DFT results

Crystal; Space group; System; Theory; Change of the cell's net moment with one H atom added [μB]
monoclinic gadolinium oxide; C2/m, No. 12; interstitial hydrogen; r2SCAN; 1